First-principles data

Within DFT (PBE), WMoSe2Te2 (space group Pm) (+1.8% shear strain between [100] and [010]) is found to have a DOS near E_F (about ±0.4 eV) of 0.306 states/eV per atom.
Co3 Fe3 S8 (space group R-3m) (+3% biaxial strain in the (0001) plane) was studied in DFT (PBE) (remark: doubtful), where its DOS near E_F (about ±0.4 eV) equals 0.923 states/eV per atom, its spin polarization P close to the Fermi level equals -27.76 %, its largest on-site spin moment equals 1.623 μ_B, its strain energy per atom equals 13.53 meV per atom and its average in-plane stress (tensile positive) equals 4.791 GPa.
Mg5AgAuZn5 (space group Pm) (-1% biaxial strain in the (010) plane) was studied in DFT (PBEsol) (remark: doubtful: the average over energy may be far from the value at the Fermi level itself, and can even change the other way), where its DOS near E_F (about ±0.4 eV) equals 0.334 states/eV per atom.
B2 In1 N3 (space group P3m1) was studied in DFT-LDA, where its DOS near E_F (about ±0.4 eV) equals 0.200 states/eV per atom.
Mo1 Te2 (space group P2_1/m) was studied in LAK, where its DOS near E_F (about ±0.4 eV) equals 0.263 states/eV per atom.
Within DFT (PBE), Mg3 Mn1 O6 Zn2 (space group P3m1) (P3m1 order with 0% unlike pairs) is found to have a DOS near E_F (about ±0.4 eV) of 0.043 states/eV per atom, a spin polarization P close to the Fermi level of 67.35 % and a largest on-site spin moment of 4.317 μ_B.
Within DFT (PBEsol), Co6 Ge6 Nb1 (space group P6/mmm) is found to have a DOS near E_F (about ±0.4 eV) of 0.744 states/eV per atom.
WTi2ReS8 (space group P-6m2) was studied in PBE+rVV10L (remark: doubtful), where its DOS near E_F (about ±0.4 eV) equals 0.371 states/eV per atom and its spin polarization P close to the Fermi level equals 12.99 %.
Within r2SCAN+D3(BJ), S1 Sn2 Te3 (space group Cm) (+3% biaxial strain in the (010) plane, other dimensions held) is found to have a DOS near E_F (about ±0.4 eV) of 0.325 states/eV per atom, a strain energy per atom of 10.11 meV per atom and an average in-plane stress (tensile positive) of 1.681 GPa.
Within DFT (PBE), C3 Nb1 Si2 (space group P3m1) (-3.6% biaxial strain in the (11-20) plane, other dimensions held) is found to have a DOS near E_F (about ±0.4 eV) of 0.284 states/eV per atom, a strain energy per atom of 50.08 meV per atom and an average in-plane stress (tensile positive) of -20.35 GPa.
Mo2 Re1 S8 Ti1 (space group P3m1) was studied in DFT (PBEsol) (remark: doubtful), where its DOS near E_F (about ±0.4 eV) equals 0.307 states/eV per atom and its spin polarization P close to the Fermi level equals 9.86 %.
Within MS2, Ru11Mo (space group Pmm2) is found to have a DOS near E_F (about ±0.4 eV) of 0.790 states/eV per atom.